- Ba2CaSe2F2 (P-4m2): r2SCAN theoretical smallest direct gap 3.150 eV
- In4Sb3Se (Pmm2): PBEsol mean atomic volume 27.0 Å^3/atom
- HfTa2TiO8 (P2/m): AM05 total magnetic moment per atom 0.12 Bohr magnetons per atom
- SnGe2S4Te2 (Cm): r2SCAN+rVV10 mean first-shell distance at the Ge site 2.608 Å